hexagonal CrP (space group P63/mmc) was studied in vdW-DF2, where its density of states within about 0.4 eV of the Fermi level equals 0.596 states/eV per atom.
Ti3Pt (space group Pm-3m) was studied in LDA (remark: doubtful: it includes the strain energy of another functional's geometry), where its formation energy equals -0.5 eV/atom.
trigonal NbTiC (space group P-3m1) (2/2 SL) was studied in HSE06, where its volume equals 13 Å³/atom.
Rb2HfF4Br2 (space group C2/m) was studied in WC (remark: doubtful), where its hole mass (harmonic mean over directions) equals 5.715 m_e.
SrNi2Ge (space group Pmmn) was studied in PET-OMat-S (machine-learned potential), where its formation energy equals -0.4 eV/atom.
Within PBEsol, tetragonal Ag4CaBaGe4 (space group P4/nmm) (2/2 SL) is found to have a formation energy of -0.4 eV/atom.
hexagonal GaAlTi4O2 (space group P-6m2) (1/1 SL) was studied in r2SCAN+D3(BJ), where its volume equals 13 Å³/atom.
Within PBEsol, cubic GaCoRhMn (space group F-43m) is found to have a longitudinal speed of sound in a polycrystal of 5.923 km/s, a transverse speed of sound in a polycrystal of 3.102 km/s and an elastic Debye temperature of 447.1 K.
Within PBEsol, tetragonal AgKBr2 (space group P4/mmm) (1/1 SL) is found to have a density of 4.554 g/cm³, a mean distance to the nearest neighbour of 3.026 Å, a lattice constant a of 4.299 Å, a lattice constant c of 6.053 Å, a mean distance from K to its 6 nearest neighbours of 3.035 Å and a mean distance from Ag to its 6 nearest neighbours of 3.035 Å.
Within HSE06, Pb3S2I2 (space group C2/m) is found to have a calculated band gap of 2.1 eV.
tetragonal FeCrSiGe (space group P4/nmm) (1/1 SL) was studied in rSCAN, where its magnetic moment equals 0.5 μB/atom.
tetragonal RhCaSiN (space group P4/nmm) was studied in PBEsol+DMFT, where its largest lasting moment of a d shell in the paramagnet equals 0.027 μB, its largest instantaneous moment of a d shell equals 1.061 μB and its mass enhancement of the quasiparticles equals 1.034.
trigonal MnSeS (space group P3m1) (1/1 SL) was studied in RPA@PBEsol (remark: doubtful: it includes the strain energy of another functional's geometry), where its formation energy equals -0.7 eV/atom.
Within r²SCAN, orthorhombic RhTa (space group Pmma) is found to have a volume of 16 Å³/atom.
Within vdW-DF2, TiIr2 (space group C2/m) (remark: doubtful: it includes the strain energy of another functional's geometry) is found to have a formation energy of -0.7 eV/atom.
Within r²SCAN, orthorhombic ZrCo2SiGe (space group Cmme) (2/2 SL) is found to have a volume of 14 Å³/atom.
Within r²SCAN, tetragonal PtNi3 (space group I4/mmm) is found to have a magnetic moment of 0.7 μB/atom. Experiment gives Ni0.75Pt0.25 (alloy) a saturation moment per atom of 0.44 μB.
Within r²SCAN, rhombohedral Au2W3Ta3 (space group R32) (1/1 SL) is found to have a formation energy of 0.2 eV/atom.
Within r²SCAN, monoclinic Pb2AuPdY4 (space group Pm) (1/1 SL) is found to have a density of states within about 0.4 eV of the Fermi level of 0.568 states/eV per atom.
Within r2SCAN+rVV10, TiTaRe4 (space group F-43m) is found to have a density of states within about 0.4 eV of the Fermi level of 1.062 states/eV per atom.
tetragonal Ag2Au8NbTa (space group P4/mmm) (1/1 SL) was studied in r²SCAN (remark: doubtful: differences from other cells or methods may come from unequal k-meshes, smearings or other settings), where its mean distance to the nearest neighbour equals 2.885 Å, its lattice constant a equals 2.916 Å, its lattice constant c equals 24.65 Å, its mean distance from Nb to its 12 nearest neighbours equals 2.888 Å and its mean distance from Ta to its 12 nearest neighbours equals 2.881 Å.
Within rMS-RPBEl, tetragonal Au3RhTiHf (space group P4mm) (1/1 SL) is found to have a density of states within about 0.4 eV of the Fermi level of 0.546 states/eV per atom.
orthorhombic Al2SeS (space group Cmmm) (3/3 SL) was studied in HSE06, where its density equals 3.683 g/cm³, its mean distance to the nearest neighbour equals 2.398 Å, its lattice constant a equals 5.303 Å, its lattice constant b equals 10.63 Å, its lattice constant c equals 15.84 Å and its mean distance from S to its 5 nearest neighbours equals 2.566 Å.
cubic ZnMg3S4 (space group P-43m) was studied in HSE06, where its median energy of the optical transitions equals 8.220 eV.